Calculated properties

Calculations on the aqueous cleavage of the Si-O bond of Si(OH)F2-OSi(OH)3 (a cluster model of SiO2) by water (helped by H3PO4) (3 further explicit waters, etchant at 1 mol/L, an alternative to the lowest path found, associative path) with r2SCAN-D4/SMD//B3LYP-D4 (remark: this method missed its lab check) yield a Gibbs energy barrier at 25 °C (largest rise from the reactants or any minimum reached first) of 57.1 kJ/mol. Calculations on an O atom (bonded to 1 In and 3 Ga at 1.93 to 2.44 Å) in amorphous InGaZnO4 cooled from the melt at 270 K/ps (defect-free, quenched sample 4) with LAK on r2SCAN geometries (remark: such values missed their lab check; a learned potential made the glass) yield a quadrupole coupling C_Q of ¹⁷O of -3.24 MHz.